* AgNi2Ga [No. 123]: optB88-vdW formation energy -0.05 eV per atom
* inverse Heusler Mn2RuSn [No. 216]: BEEF-vdW net magnetic moment 1.83 μB per atom
* SbScF6 [No. 148]: DFT (PBEsol) elastic constant C33 34.49 GPa, elastic constant C44 18.09 GPa, Poisson's ratio (Hill average) -0.053, longitudinal speed of sound in a polycrystal 2.893 km/s, transverse speed of sound in a polycrystal 2.097 km/s, elastic Debye temperature 256.4 K
* Pb2Zn2SeSTe2 [Pm]: r2SCAN meta-GGA hole mass (harmonic mean over directions) 0.627 m_e
* CaGe2O5 [P-1]: r2SCAN meta-GGA lowest optical phonon at the zone centre (negative if imaginary) 103.2 cm⁻¹
* LuCoIrGe2 [No. 119], under biaxial strain of -0.75% in the (001) plane: PET-OMat-S (machine-learned potential) (remark: without LO-TO splitting) highest zone-center phonon frequency 299 cm⁻¹
* CaMgCu [I4mm]: HSE06 hybrid DFT volume 23.1 Å³ per atom
* ordered CaS0.5Se0.5 [No. 166], -1.5% [0001] uniaxial strain: DFT-LDA volume 22.7 Å³ per atom
* rock-salt GaN [Fm-3m], -1% uniaxial strain along [001]: DFT (PBEsol) energy relative to the unstrained cell 0.870 meV/atom, uniaxial stress, positive in tension -2.645 GPa
* BaAuAs [No. 187]: r2SCAN-L formation energy -1.01 eV per atom
* ordered TlOCl0.5I0.5 [No. 25]: rVV10 volume 24.3 Å³ per atom
* CdF2 [Pnma]: r2SCAN meta-GGA highest zone-centre vibration of the computed cell 412.6 cm⁻¹